Simulation summary

When tetrakis(dimethylamido)hafnium adsorbed on a full inhibitor layer of butanethiol (bound by BuSH → C4H9S* + ½ H2; 5.3 per nm²) on (2×1) oxygen-covered W(110) surface (½ ML in threefold sites) (1.70 nm² surface unit cell) is calculated with rev-vdW-DF2//r2SCAN+rVV10 (remark: not checked against measurements), the adsorption energy of the intact molecule, negative when bound is -0.51 eV.
When dimethylbis(methylcyclopentadienyl)hafnium adsorbed on a full inhibitor layer of butanethiol (bound by BuSH → C4H9S* + ½ H2; 5.7 per nm²) on bare Ru(0001) (1.57 nm² cell) is calculated with transition-state theory on optB88-vdW//r2SCAN+rVV10 (remark: not checked against measurements; with estimated vibrations), the decadic logarithm of the molecular desorption rate constant in s⁻¹ at 150 °C is 10.2, the decadic logarithm of the molecular desorption rate constant in s⁻¹ at 250 °C is 11.8 and the decadic logarithm of the molecular desorption rate constant in s⁻¹ at 350 °C is 12.8.
We ran transition-state theory on rev-vdW-DF2//r2SCAN+rVV10 on the reaction O-H* + HfCl4 → O-HfCl3* + HCl at a full inhibitor layer of 1,3-dimethylimidazol-2-ylidene (bound by IMe + H* → C5H9N2*; 0.8 per nm²) on a-HfO$_2$ (6.7 OH/nm²) (10 Pa gas pressure, 1.19 nm² cell) (remark: not checked against measurements; from a constrained structure, not a true saddle; one patch of a glass that a learned potential made; the products lie above the transition state; with estimated vibrations) and found that its k$_B$ T² d ln k/dT for the reaction from the adsorbed state at 250 °C is 1.33 eV, its log10 k$_{fwd}$ (k$_{fwd}$ in s⁻¹, adsorbed reactant) at 250 °C is 0.3 and its log10 γ (γ = reaction probability per collision) at 250 °C is 0.0.
We ran transition-state theory on r2SCAN+rVV10 on the reaction [C2H6N]* + WCl5 → Cl* + [C2H6N]WCl4* at a full inhibitor layer of bis(dimethylamino)dimethylsilane (bound by SiMe2(NMe2)2 → SiC4H12N* + C2H6N*; 1.1 per nm²) on bare TiN(100) (1.78 nm² cell, gas at 10 Pa) (remark: not checked against measurements; from a constrained structure, not a true saddle; no saddle was found; with estimated vibrations) and found that its log10 γ (γ = reaction probability per collision) at 400 °C is 0.0.
When the reaction Mo(CO)5* + H2 → Mo(CO)5(H2) (which leaves the surface) on methylated amorphous SiO2 (a model of SiOCH), with 2.8 Si-CH3 and 1.4 OH per nm², carrying the product of Mo(CO)6 → Mo(CO)5* + CO (10 Pa gas pressure, 1.45 nm² cell) is calculated with transition-state theory on r2SCAN+rVV10 (remark: not checked against measurements; one patch of a glass that a learned potential made; the slab may have a lower form), the k$_B$ T² d ln k/dT for the reaction from the adsorbed state at 250 °C is 0.48 eV, the lg(A/s⁻¹) for the forward reaction of the adsorbed reactant, T = 250 °C is 11.8, the log10 k$_{fwd}$ (k$_{fwd}$ in s⁻¹, adsorbed reactant) at 250 °C is 7.1, the decadic logarithm of the reverse reaction rate constant, k in s⁻¹, at 250 °C is 9.4 and the log10 γ (γ = reaction probability per collision) at 250 °C is -5.5.
When tricarbonyl(trimethylenemethane)ruthenium adsorbed on a full inhibitor layer of 2,2,6,6-tetramethyl-3,5-heptanedione (enol) (bound by Hthd → C11H19O2* + ½ H2; 1.3 per nm²), less one molecule per cell, on bare Cu(111) (1.48 nm² cell, gas at 10 Pa) is calculated with transition-state theory on r2SCAN+rVV10 (remark: not checked against measurements; the inhibitors move aside, over an unknown barrier; with estimated vibrations), the log₁₀ of the equilibrium fractional surface coverage of the undissociated molecule at 250 °C, reactions excluded is -1.8.
We ran transition-state theory on rev-vdW-DF2//r2SCAN+rVV10 on H2 adsorbed on Cu2O(100) with 5.6 bridging OH per nm² (a model of copper's native oxide), carrying the product of O-H* + Mo(MeCp)(CO)2(NO) → O-Mo(CO)2(NO)* + MeCpH (1.43 nm² cell, gas at 10 Pa) (remark: not checked against measurements) and found that its log₁₀ of the equilibrium fractional surface coverage of the undissociated molecule at 250 °C, reactions excluded is -10.2.
We ran rev-vdW-DF2//r2SCAN+rVV10 on the reaction AlCl3 → AlCl* + Cl* + Cl* at a full inhibitor layer of (dimethylamino)trimethylsilane (bound by SiMe3(NMe2) → SiC5H14N* + ½ H2; 2.0 per nm²), less one molecule per cell, on bare Mo(110) (1.54 nm² cell) (remark: not checked against measurements) and found that its reaction energy with the products still adsorbed, referenced to the separated reactants is -3.36 eV.
When the reaction [C2H4S2]H* + Ru(EtCp)2 → [C2H4S2]Ru(EtCp)* + EtCpH (Ru(EtCp)2 = bis(ethylcyclopentadienyl)ruthenium) at a full inhibitor layer of 1,2-ethanedithiol (bound by ethanedithiol + NH2* → C2H5S2* + NH3; 3.4 per nm²), less one molecule per cell, on amorphous Si3N4 with 4.3 NH2 and 4.3 NH per nm² (1.16 nm² cell, gas at 10 Pa) is calculated with transition-state theory on rev-vdW-DF2//r2SCAN+rVV10 (remark: not checked against measurements; a lower path may exist; its edge-sharing tetrahedra may be unusually reactive; one patch of a glass that a learned potential made; the product can fall back, so it assumes a further step that takes 1 s; the reference layer relaxed to a lower form; the slab has a lower form; with estimated vibrations), the log10 of the net turnover frequency in s⁻¹ at 150 °C, neglecting competing reactions is -12.0, the log10 of the net turnover frequency in s⁻¹ at 250 °C, neglecting competing reactions is -12.1 and the log10 of the net turnover frequency in s⁻¹ at 350 °C, neglecting competing reactions is -9.8.